First-principles data

Formula	Symmetry	System	Functional	Remark	Result	lab value
As16 Be8 Sn7 Ti1	I-4, #82	-	r2SCANh	-	formation energy -0.27 eV/atom	-
As1 K1 Mg1	P4/nmm, #129	-	DFT (r2SCAN)	-	shear modulus 20 GPa; Young's modulus 49 GPa	-
(130)-oriented Hf3 K2 Se6 surface	C2/m, #12	-	DFT (r2SCAN)	-	surface energy 0.40 J/m2	-
Au8 Ca1 Cs4 Na3	Pm, #6	-	DFT (r2SCAN)	-	density 7.07 g/cm³; energy above competing phases 59 meV/atom; cohesive energy 2.58 eV/atom; states at Fermi level 0.37 per eV per atom	-
Al1 Bi1 O6 Te1	P-31c, #163	-	G0W0@r2SCAN (with r2SCAN's spin-orbit coupling added)	-	calculated least direct gap by G0W0 with spin-orbit coupling 4.31 eV; calculated excess of the least direct gap over the band gap by G0W0 with spin-orbit coupling 0.24 eV	-
Bi1 Nd2	I4/mmm, #139	-	r2SCAN+rVV10	4f moments left out	net magnetic moment 0.26 μB/atom	-
SrGa2O4	P21/c	-	hybrid DFT (HSE06)	-	calculated band gap 4.92 eV	SrGa2O4 (phase not stated): optical gap 4.7 eV (optical absorption)
Gd3 Mg1 Ru2	P4/mmm, #123	-	DFT (r2SCAN)	-	shear modulus 30 GPa; Young's modulus 78 GPa	-
Mo16 Ni31 Tc1	Fmm2, #42	no spin	DFT (r2SCAN)	-	volume 12.1 Å³/atom	-
Ba1 Li2 P2	I4/mmm, #139	-	DFT (r2SCAN)	-	volume 20.0 Å³/atom	-
C3 Sc4	I-43d, #220	-	an optimally tuned hybrid (PBE-based)	-	calculated excess of the least direct gap over the band gap, by the optimally tuned hybrid 0.00 eV; tuned share of exact exchange at short range 10.2 %; spread of the Wannier function that it's tuned on 3.00 Å²	-
Gd1 In1 Ni4	F-43m, #216	-	DFT (r2SCAN)	-	elongation of the equilibrium shape 1; flatness of the equilibrium shape 1; mean surface energy of the equilibrium shape 1.677 J/m²; formation energy of a 5 nm particle -0.153 eV per atom; sphericity of the equilibrium shape 0.99	-
V6CrSi	Pm-3	(211) surface	DFT (r2SCAN)	-	surface energy 2.69 J/m2	-
Ga2GeO5	Cmcm	-	hybrid DFT (HSE06)	-	formation energy -1.81 eV/atom	-
(11-2)-oriented N2 Sc1 Ti2 surface	C2/m, #12	-	DFT (r2SCAN)	-	work function 3.12 eV	-
La2 Mg1 O2 Se2	P-4m2, #115	-	hybrid DFT (HSE06)	-	volume 21.8 Å³/atom	-
Co1 O2 Pt1	R-3m, #166	-	r2SCAN+rVV10	-	volume 10.1 Å³/atom	-
La1 Rh1	Cmcm, #63	-	DFT (r2SCAN)	-	volume 23.6 Å³/atom	-
zincblende GaSb	F-43m, #216	-	hybrid DFT (HSE06)	-	calculated band gap 0.86 eV	band gap 0.67 eV (298 K)
Hf1 Mo2 O8	C2/m, #12	-	optB86b-vdW	-	net magnetic moment 0.00 μB/atom	-
Cu1 In1 Mn1 Se3	C222<sub>1</sub>, #20	-	r2SCAN+rVV10	-	largest atomic moment 4.21 μB; magnetisation 0.00 T; lead of parallel spins over the best other order -81 meV per magnetic atom	-
B2 Mg1 O6 Zr1	R-3, #148	-	DFT (r2SCAN)	-	volume 9.9 Å³/atom	-
(010)-oriented In1 Pd3 Sr3 surface	Cmcm, #63	-	RPBE	-	adsorption energy of OH by RPBE -1.68 eV	-
As4 La3	I-43d, #220	-	DFT (r2SCAN)	-	calculated band gap 0.00 eV	-
CrHfTe4	P2/m	-	r2SCAN+rVV10	-	barrier to sliding 2.93 meV/Å²; barrier to sliding, at the harder gap if there are two 2.93 meV/Å²	-
As3 Mg1 Rh6 Si1	P-6m2, #187	-	DFT (r2SCAN)	-	volume 14.8 Å³/atom	-
As8 Cu3 Zr4	P-42m, #111	slab: large	DFT (r2SCAN)	-	adsorption energy of O by r2SCAN -1.001 eV; adsorption energy of OOH by r2SCAN 1.80 eV; adsorption energy of O less that of OOH by r2SCAN -2.80 eV	-
Ag1 Bi1 Pd2	Pmma, #51	-	r2SCAN+rVV10	with spin-orbit coupling	energy above competing phases 83 meV/atom	-
Nb4 O6 Sr1	P4/mmm, #123	S<sub>i</sub>	DFT (r2SCAN)	-	change of the cell's net moment with one S atom added 0.00 μB	-
In4 La1	Cmmm, #65	-	r2SCAN+rVV10	-	density 7.52 g/cm³; energy above competing phases 21 meV/atom; cohesive energy 3.43 eV/atom; states at Fermi level 0.41 per eV per atom	-
chalcopyrite ZnSiAs<sub>2</sub>	-	-	r2SCAN+rVV10	-	formation energy -0.27 eV/atom	formation enthalpy -0.241 eV/atom
PrNiGe	Pnma	-	DFT (r2SCAN)	-	mean energy of a set of vacancies 1.44 eV	-